{"compound": "HgTa2O6", "space_group": "P42/mnm", "method": "BEEF-vdW", "formation energy from the elements [eV/atom]": -2.26}
{"compound": "Ir6VTi", "space_group": "P-6m2", "system": "at 5 GPa", "method": "r2SCAN", "atomic volume [Å3/atom]": 13.8}
{"compound": "YBaGe2", "space_group": "Cmcm", "method": "PET-OMat-S (machine-learned potential)", "shear modulus (VRH average) [GPa]": 29.42, "isotropic Young's modulus in the Voigt–Reuss–Hill (VRH) scheme [GPa]": 72.53, "ν_VRH": 0.233, "v_L (polycrystal) [km s⁻¹]": 3.926, "transverse elastic wave velocity in the polycrystal [km s⁻¹]": 2.318, "elastic Debye temperature θ_D [K]": 251.3}
{"compound": "In3PAs2", "space_group": "Cm", "method": "HSE06", "D_calc [g cm⁻³]": 5.284, "average nearest-neighbor distance ⟨d_NN⟩ [Å]": 2.598}
{"compound": "Ni2Pt2CoMn", "space_group": "P2/m", "method": "r2SCAN", "formation energy from the elements [eV/atom]": -0.21}
{"compound": "SnHgSeTe", "space_group": "R3m", "method": "HSE06", "calculated band gap [eV]": 0.00}
{"compound": "hexagonal GaInO3", "space_group": "P63/mmc", "system": "+3.38% shear strain between [11-20] and [0001]", "method": "LDA", "calculated direct gap E_g,dir [eV]": 1.719, "experimental value": "unstrained GaInO3 (β-Ga2O3 type, C2/m): band gap = 3.3 eV (approximate)"}
{"compound": "rock-salt gallium(II) telluride", "space_group": "Fm-3m", "system": "at 2 GPa", "method": "LDA", "calculated band gap [eV]": 0.00, "experimental value": "GaTe (C2/m) at ambient pressure: band gap = 1.66 eV (298 K)"}
{"compound": "NbTi5", "space_group": "Amm2", "method": "SevenNet-0 (machine-learned potential)", "remark": "doubtful; without LO-TO splitting", "highest Γ-point phonon frequency [cm⁻¹]": 144}
{"compound": "MgSc2GeO5", "space_group": "P3m1", "method": "HSE06", "calculated direct gap E_g,dir [eV]": 3.493, "50th-percentile optical transition energy [eV]": 7.760}
{"compound": "UCaSi4", "space_group": "C2/c", "method": "PBEsol", "net magnetization [μB per atom]": 0.39}
{"compound": "Al2Ir3Ta", "space_group": "P63/mmc", "method": "PBEsol", "bulk modulus K [GPa]": 248}